compound & symmetry & case & experiment & functional & remark & result \\
\hline
amorphous SiO2 with a methylated surface, used as a model of SiOCH, having 2.8 Si-CH3 and 1.4 OH per square nanometer & - & RuO4 adsorbed on a full inhibitor layer of butyltrihydroxysilane (bound by Si(nBu)(OH)3 → SiC4H11O3* + H*; 2.8 per nm²), 1.45 nm² cell & - & transition-state theory on r2SCAN+rVV10 & not checked against measurements; one patch of a glass that a learned potential made; the slab may have a lower form; with estimated vibrations & Arrhenius E_des for intact molecular desorption at 250 °C 0.41 eV; log10 A (s⁻¹), molecular desorption, 250 °C 15.4; common logarithm of k_des in s⁻¹ for the molecularly adsorbed species leaving intact at 150 °C 10.5; common logarithm of k_des in s⁻¹ for the molecularly adsorbed species leaving intact at 250 °C 11.5; common logarithm of k_des in s⁻¹ for the molecularly adsorbed species leaving intact at 350 °C 12.1 \\
amorphous In-Zn oxide (In:Zn = 1:3) & - & In atom (with a share of the trapped electrons; neighbours O at 2.11, 2.14 and 2.15 Å; nearest metal Zn at 2.59 Å; 2.41 Å from the defect) at interstitial H (charge -1; as a hydroxyl; nearest metals In at 2.4 Å, Zn at 2.5 Å, Zn at 2.6 Å, Zn at 2.8 Å and Zn at 2.9 Å) & - & LAK on r2SCAN geometries & such values missed their lab check, which had only other elements; a learned potential made the glass; it may ionize in a larger cell; metals trap two of the electrons, and in HSE06 such forms are almost never as stable as charge +1; includes a lasting rearrangement of the glass & QCC C_Q for In-115 -367 MHz; electric field gradient asymmetry parameter 0.06 \\
gaseous GaCl3(py)⁺ & - & doublet, cation of: trichloro(pyridine)gallium & - & ωB97X-D3(BJ) & - & maximum Hirshfeld atomic spin population for Cl 0.50; Hirshfeld spin population on the pyridine ligand 0.00 \\
bare W(110) slab & - & Si atom (in ClSi; bonded to Cl, and to 3 W of the surface) of the adsorbed product of the step SiH2Cl2 → SiH2Cl* + Cl*, coverage 0.88 per nm² & - & r2SCAN on r2SCAN+rVV10 geometries & the product may have lower forms & Bader charge on Si in the ground state 1.11 e; Bader charge of Si with the core hole (hole charge included) 0.25 e; change in adsorbate Bader electron population from the ground state to the core-hole state (overestimates electron transfer) 1.62 \\
interstitial O in amorphous Ga-Zn oxide (Ga:Zn = 1:1) & - & at a site where it rests at charge 0 as a peroxide ion, with O bonded to Zn at 1.96 Å, Zn at 1.98 Å, and O bonded to Ga at 1.91 Å, Zn at 2.17 Å & - & HISS & a learned potential made the glass; not checked against measurements, and a related check on crystals missed; one site in one model & (0/-2) CTL below the CBM 1.67 eV; (0/-2) CTL above the VBM 2.42 eV \\
the gas-phase dissociation TeS2 → TeS + S & - & - & - & r2SCAN-D4//ωB97X-D3(BJ) & not checked against measurements & BDE at 0 K 2.66 eV \\
gas-phase dissociative electron attachment e⁻ + InMe(NH2)2 → In(NH2)2 + CH3⁻ & - & - & - & B2GP-PLYP-D3(BJ)//ωB97X-D3(BJ) & not checked against measurements & thermodynamic energy threshold E_thr at 0 K 2.72 eV \\
otherwise H-covered GaN(0001), with one In atom in the nearest like top site that isn't bonded to the site & - & reaction NH2* + H* → NH3(g) (recombinative desorption) at two neighbouring top atoms (Ga-NH2 and Ga-H), H on three top atoms in four, 1.05 nm² cell & - & HSE06-D3(BJ)//r2SCAN+rVV10 & not checked against measurements & overall reaction energy, products separated 2.65 eV; reaction energy to the adsorbed products, before desorption 0.92 eV; desorption energy of the gaseous product 1.73 eV \\
(0001)-oriented β-Si3N4 with 6.0 NH2 and 6.0 NH surface species per nm² & - & band of the bend of NH bonded to two Si (the lower in wavenumber of 2 such; one mode per cell) at the reacting site before the step N-H* + Hf(NMe2)4 → N-Hf(NMe2)3* + HNMe2, 1.5 nm² cell & - & r2SCAN+rVV10 & not checked against measurements & I_IR per cell (E ⊥ surface) 1.1 km/mol \\
cubic diamond (carbon) & - & (B(C)–B(C)) defect complex, in its lowest form at each charge & - & HSE06 hybrid DFT & - & lowest principal value of the elastic dipole tensor for q = -1, E_F = E_VBM (positive = expansive) 6.9 eV; intermediate principal double-force moment of the defect (elastic dipole, positive = expansive), charge -1, Fermi level at the top of the valence band 13.5 eV; highest principal component of the elastic dipole tensor, P_max (charge state -1, Fermi level at the valence band maximum, positive for expansion of the host) 13.5 eV \\
α-aluminium oxide & - & point defect Sb(Al), charge -2, Sb relaxed off the site & - & r2SCAN + T-matrix & not checked against measurements; the defect's scattering is probably a little low; a weak resonance can come from the cell's size; the change in the bonds probably reaches beyond the atoms calculated & phonon-scattering resonance frequency f_res 4.0 THz \\
a single H adatom on bare TiN(100) & - & - & - & rev-vdW-DF2 & not checked against measurements & ΔE_ads from the free atom (negative = exothermic) -2.175 eV \\
amorphous HfO2 with 6.7 OH per nm², after replacing 6.7 OH per nm² by F & - & reaction OH(surface) + HF(g) → F(surface) + H2O(g), 1.20 nm² cell & - & RPA@PBEsol//r2SCAN+rVV10 & not checked against measurements; a rebuilt layer, which a real surface needn't reach; one patch of a glass that a learned potential made & avg. reaction energy, zero to current coverage -0.34 eV \\
Bi/1H-MoSe2 free-standing monolayer with a four-Se vacancy cluster made of two adjacent empty columns (one Bi atom) & - & where it lands, in a periodic sheet of 77 atoms & - & r2SCAN+rVV10 & - & ε_HOMO relative to E_vac on the atom's side -5.27 eV; lowest unoccupied eigenvalue aligned to the electrostatic vacuum potential on the atom's side -4.89 eV \\
gas-phase reaction Hf(NMe2)3(NSi2H6) → Hf(NMe2)3 + NSi2H6 & - & NSi2H6: disilylamido & - & PBE0-D3(BJ) & not checked against measurements & bond dissociation enthalpy, ΔH_298 477.7 kJ mol⁻¹; ΔS_rxn at 298 K and 1 bar 195 J/(mol K) \\
Rh & Fm-3m & - & - & RPBE + Boltzmann transport & - & intrinsic (phonon-limited) resistivity ρ at 295 K 4.96 μΩ·cm; intrinsic (phonon-limited) resistivity ρ at 373 K 6.40 μΩ·cm; intrinsic (phonon-limited) resistivity ρ at 673 K 11.9 μΩ·cm \\
SiBrCl adsorbed on Si-terminated Mo3Si(110) & - & - & - & rev-vdW-DF2 & this method missed its lab check & E_f (vs. HCl(g), SiH4(g), HBr(g), H2(g)) -2.69 eV \\
In-Ga-Zn oxide (amorphous, 2:1:3 metal atomic ratio) & - & O atom (bonded to 1 In, 1 Ga and 1 Zn; 2.89 Å from the defect) at an O vacancy holding one H (charge +1; as H on metal; the missing O was bonded to 2 In, 1 Ga and 1 Zn; nearest metals In at 2.1 Å, In at 2.3 Å, Ga at 2.3 Å, Zn at 3.0 Å and Zn at 3.4 Å) & - & r2SCAN meta-GGA & not checked against measurements; a learned potential made the glass; without the cell's charged background, about 0.2 eV higher per unit of positive charge; with the core hole its sign may differ & initial-state O 1s core-level shift (CLS) from the mean O binding energy in the defect-free film 0.07 eV; initial-state contribution to the O 1s binding energy shift, referenced to the same atom with no defect present 0.16 eV \\
In-Ga-Zn oxide (amorphous, 1:1:2 metal atomic ratio) & - & Ga atom (neighbours O at 1.82, 1.85 and 1.89 Å; H at 1.56 Å; nearest metal Ga at 2.97 Å; 1.56 Å from the defect) at interstitial H (charge -1; as H on metal; nearest metals Ga at 1.6 Å, Zn at 2.1 Å, Ga at 2.6 Å, Zn at 2.7 Å and Ga at 3.1 Å) & - & r2SCAN meta-GGA & not checked against measurements; a learned potential made the glass; usually not the lowest form at this charge; without the cell's charged background, about 0.2 eV higher per unit of positive charge; with the core hole its sign may differ & initial-state Ga 1s core-level shift (CLS) from the mean Ga binding energy in the defect-free film 0.01 eV; initial-state contribution to the Ga 1s binding energy shift, referenced to the same atom with no defect present -0.15 eV \\
amorphous In-Ga-Zn oxide (In:Ga:Zn = 1:3:6) & - & O atom (neighbours Ga at 1.88 Å (which has 4 O), Ga at 1.91 Å (4 O), Zn at 1.97 Å (3 O); 5.93 Å from the defect) at an O vacancy holding one H (charge 0; as H on metal; the missing O was bonded to 2 Ga and 2 Zn; nearest metals Zn at 1.8 Å, Zn at 2.2 Å, Ga at 2.7 Å, Ga at 3.1 Å and Ga at 3.4 Å) & - & HSE06 on r2SCAN geometries & not checked against measurements; a learned potential made the glass; this form is never the stable one in HSE06 & one-third of the trace of the ¹⁷O hyperfine tensor -94.0 MHz; smallest-magnitude ¹⁷O A-tensor principal component -84.0 MHz; ¹⁷O hyperfine tensor eigenvalue of second-largest magnitude -84.0 MHz; largest-magnitude ¹⁷O A-tensor principal component -115 MHz \\
2H-phase MoS2 (P63/mmc) with 6.25% substitution of Br for S (dopant density 2.3×10²¹ cm⁻³) & - & bulk layered crystal, periodic array of neutral dopants, at the undoped r2SCAN+rVV10 lattice, no spin-orbit coupling & - & HSE06 on r2SCAN+rVV10 geometries & not checked against measurements & theoretical mean in-gap impurity-band position ⟨E_IB⟩ − E_VBM (majority spin) 1.08 eV; theoretical minimum energy E_min of the impurity-derived majority-spin gap states (vs. VBM) 0.57 eV; theoretical in-gap IB maximum, E_max − E_v (majority spin) 1.76 eV; occupied fraction of the impurity-derived majority-spin gap states 89 %; fraction of the majority-spin in-gap impurity band localized on Br 10 %; contribution of the atoms neighboring Br to the majority-spin in-gap impurity band 73 % \\
reaction W(CH3C(CH2)(CH3)N)* → W* + CH3C(CH2)(CH3)N* on Si-terminated tetragonal WSi2(112) & - & - & - & optB88-vdW//rev-vdW-DF2 & this method puts whole depositions too far uphill & surface reaction energy ΔE, each adsorbate in its own cell 0.51 eV \\
H diffusing outward at the Ir(111) surface & - & the most weakly bound atom of an adsorbed layer of 10.3 H atoms/nm² (6 per cell), with the others left on the surface, from its most stable site up to 2.15 Å deep to that on the surface & - & r2SCAN+rVV10 on rescaled rev-vdW-DF2 geometries & not checked against measurements; metastable, as a structure with another adatom moved lies lower; a lower route may have been missed; the saddle leads to a state with another adatom moved & ZPE-uncorrected overall barrier 0.05 eV \\
gaseous Sc(OMe) & - & name: methoxoscandium & - & binary-encounter-Bethe (BEB) theory on Hartree-Fock orbitals with an ωB97M-V threshold & not checked against measurements; its ionization threshold is unsure; Hartree-Fock's electronic state may differ from DFT's & Maxwellian-averaged ionization rate coefficient at an electron temperature of 2 eV 2.8e-15 m³/s; Maxwellian-averaged ionization rate coefficient at an electron temperature of 3 eV 1e-14 m³/s; Maxwellian-averaged ionization rate coefficient at an electron temperature of 5 eV 3.4e-14 m³/s; Maxwellian-averaged ionization rate coefficient at an electron temperature of 10 eV 1e-13 m³/s \\
elementary step CHOH* → HCO* + H* on the Si-terminated (011) surface of MnP-type RhSi (axes b < a < c) & - & - & - & optB88-vdW//rev-vdW-DF2 & the same calculation in rev-vdW-DF2 missed its lab check & activation energy (E_a) relative to the adsorbed reactant state 0.47 eV \\
w-aluminium nitride & - & point defect Si(Al), net spin 1 μB at charge 0 and 0 μB at charge -1 & - & r2SCAN meta-GGA & one charge is never the lowest (negative U); from an extrapolated curve; such values missed their lab check & Franck–Condon relaxation energy in charge state -1 after a vertical transition from charge state 0 1.29 eV; mean number of phonons emitted (Huang–Rhys factor) on relaxing in charge state -1 from the charge 0 geometry 25 \\
the gas-phase reaction Hf(NEt2)(OMe)3 → Hf(OMe)3 + NEt2 & - & - & - & PBE0-D3(BJ) & - & Hf-N bond distance to the departing ligand in the reactant complex 2.045 angstrom; total Wiberg-Mayer bond index to the leaving ligand 0.92; inverse compliance constant of the breaking bond 297 N/m; q_Bader(leaving ligand) in the reactant -0.60 e; ΔE_elec for dissociation into unrelaxed fragments 397 kJ mol⁻¹ \\
SiH2N(CH3)2 adsorbate on Mo(110) & - & - & - & r2SCAN+rVV10//rev-vdW-DF2 & the same calculation in rev-vdW-DF2 missed its lab check & E_f (vs. CH4(g), NH3(g), SiH4(g), H2(g)) -0.99 eV \\
gas-phase dissociative ionization e⁻ + GaCl(NMe2) → GaCl + NMe2⁺ + 2 e⁻ & - & - & - & ωB97M-V//ωB97X-D3(BJ) & not checked against measurements; a ground state's spin is unsure; the ion is taken intact, though it has a lower isomer & thermodynamic energy threshold E_thr at 0 K 9.56 eV \\
In2O3 in the amorphous phase & - & O atom (bonded to 4 In; 3.76 Å from the defect) at interstitial H (charge -1; as a hydroxyl; nearest metals In at 2.2 Å, In at 2.4 Å, In at 2.5 Å, In at 3.0 Å and In at 3.4 Å) & - & LAK on r2SCAN geometries & such values missed their lab check; a learned potential made the glass; it may ionize in a larger cell; metals trap two of the electrons, and in HSE06 such forms are almost never as stable as charge +1; the sign means little, as η is near 1 & nuclear quadrupole coupling constant C_Q of ¹⁷O 2.16 MHz \\
non-polar orthorhombic (Pbcn) Hf0.5Zr0.5O2 & - & clamped to the polar phase's (001) plane at -1% biaxial strain, in its own lowest orientation, one quasi-random Hf16Zr16O64 cell & - & r2SCAN+rVV10 & not checked against measurements & energy relative to the polar orthorhombic Pca2_1 film 79.3 meV per formula unit \\
fluorite-type cobalt disilicide & Fm-3m, #225 & - & a = 5.363 Å (CaF2 type) & DFT (PBEsol) & - & lattice constant a 5.312 angstrom \\